Simulation summary

Formula, Case, Method, Remark, Result
pre-reaction complex of the gas-phase oxidative addition W(CO)₅ + HCl → WHCl(CO)₅, singlet spin state, ωB97X-D3(BJ), -, r(Cl–H) of the scissile bond 1.29 Å; MBO(Cl–H) for the bond broken during the reaction 0.94; r_W–Cl (bond formed during the reaction) 2.64 Å; tungsten-chlorine bond order from Mayer analysis for the bond that the reaction forms 0.34; r_W–H (bond formed during the reaction) 3.21 Å; tungsten-hydrogen bond order from Mayer analysis for the bond that the reaction forms 0.00
the reactant complex of the gas-phase oxidative addition Mo(CH2CHCH2)Cp(CO) + HCl → MoH(CH2CHCH2)CpCl(CO), singlet, ωB97X-D3(BJ), -, r(Cl–H) of the scissile bond 1.29 Å; MBO(Cl–H) for the bond broken during the reaction 0.94; r_Mo–Cl (bond formed during the reaction) 2.57 Å; molybdenum-chlorine bond order from Mayer analysis for the bond that the reaction forms 0.41; r_Mo–H (bond formed during the reaction) 3.18 Å; molybdenum-hydrogen bond order from Mayer analysis for the bond that the reaction forms 0.00
transition state for gas-phase oxidative addition of HCl to RhH(CO)₃ to give RhH₂Cl(CO)₃, on the singlet surface, ωB97X-D3(BJ), -, length of the Cl-H bond being cleaved 1.62 Å; Mayer bond order of the scissile chlorine–hydrogen bond 0.42; interatomic distance R(Rh-Cl) of the incipient bond 2.47 Å; Mayer's bond order for the nascent rhodium-chlorine bond 0.58; interatomic distance R(Rh-H) of the incipient bond 1.65 Å; Mayer's bond order for the nascent rhodium-hydrogen bond 0.49
gas-phase oxidative addition Ru(C2H5)Cp(CO) + HCl → RuH(C2H5)CpCl(CO), -, ωB97X-D3(BJ), "a species has a lower, rearranged form", separation in the product of the chlorine and hydrogen atoms whose bond was cleaved 2.42 Å; MBO(Cl···H) for the cleaved bond in the product 0.00; product Ru-Cl bond length (bond formed by the reaction) 2.37 Å; Mayer bond order between the newly bonded Ru and Cl atoms in the product 0.86; product Ru-H bond length (bond formed by the reaction) 1.57 Å; Mayer bond order between the newly bonded Ru and H atoms in the product 0.77